Calculated properties

hydroxylated monoclinic HfO2(-111), with 2.3 terminal OH and 2.3 bridging OH per nm², C atom (in C6H6N; bonded to H and 2 C; one of 5 alike) of the adsorbed product of the step OH* + aniline → NHPh* + H2O, coverage 0.76 per nm²
functional: HSE06 ΔSCF on r²SCAN+rVV10 geometries
remark: not checked against measurements; the product may have lower forms
core-level C 1s binding-energy shift (relative to C bonded to H and 2 C in gaseous aniline, C-C 1.39 to 1.40 Å): -0.63 eV